{"formula": "surface reaction H2O_ads → OH_ads + H_ads on Rh(111) with 7.0 × 10¹⁴ cm⁻² of preadsorbed Cl", "case": "1.01 nm² cell", "xc": "optB88-vdW//rev-vdW-DF2", "remark": "not checked against measurements", "reaction energy (each species adsorbed separately) [eV]": 1.03}
{"formula": "ZnO", "case": "O(i) defect, in its lowest form at each charge", "xc": "r²SCAN", "remark": "not checked against measurements", "lowest principal value of the elastic dipole (positive if it expands the crystal) (charge 0) [eV]": 8.9, "middle principal value of the elastic dipole (positive if it expands the crystal) (charge 0) [eV]": 9.2, "highest principal value of the elastic dipole (positive if it expands the crystal) (charge 0) [eV]": 12.2}
{"formula": "the gas-phase reaction AlH2Br → AlHBr + H", "xc": "PBE0-D3(BJ)", "remark": "not checked against measurements", "reaction enthalpy at 298 K [kJ/mol]": 327.4, "reaction entropy at 298 K and 1 bar [J/(mol K)]": 120}
{"formula": "bare silicon (001) surface with a 2×1 reconstruction", "case": "band of the symmetric Si-H stretch of SiH2 bonded to two Ge (one mode per cell) at the reacting site after the step SiH2(g) → SiH2* (at neighbouring atoms of two dimers in one row (bare Ge and bare Ge)), 2.4 nm² cell", "xc": "rev-vdW-DF2", "remark": "the product may have lower forms", "mean length of the stretching bonds [Å]": 1.504}
{"formula": "gaseous RuBr2(CO)2", "case": "name: dibromodicarbonylruthenium", "xc": "binary-encounter-Bethe (BEB) theory on Hartree-Fock orbitals with an ωB97M-V threshold", "remark": "not checked against measurements; Hartree-Fock's electronic state may differ from DFT's", "peak total electron-impact ionization cross section [Å²]": 17.1, "electron energy at the peak of the ionization cross section [eV]": 74}
{"formula": "Co–Pd pair (neutral atoms, isolated)", "case": "lowest electronic state found, head-on collision, by centre-of-mass energy", "xc": "scalar-relativistic MP2", "remark": "not checked against measurements; less sure, as one determinant describes the pair poorly", "distance of closest approach (at 3 eV) [Å]": 1.706, "distance of closest approach (at 10 eV) [Å]": 1.499}
{"formula": "Ge", "sg": "Fd-3m", "case": "B replacing Ge at the coherent twin interface with (111) twin plane, charge 0, with its carrier, as in a heavily doped crystal, relative to its site in the bulk", "xc": "PBEsol on rescaled r2SCAN geometries (VASP)", "remark": "not checked against measurements", "site energy (1.2 Å from the fault's middle, in hexagonal stacking) [eV]": 0.057, "site energy (2.1 Å from the fault's middle, in cubic stacking) [eV]": 0.010, "site energy (4.5 Å from the fault's middle, in cubic stacking) [eV]": -0.001}
{"formula": "gas-phase electron-impact dissociative ionization e + Ta(NH2)2 → Ta(NH2)⁺ + NH2 + 2e", "xc": "r2SCAN-D4//ωB97X-D3(BJ)", "remark": "not checked against measurements; a ground state's spin is unsure", "thermochemical threshold energy at 0 K [eV]": 11.07}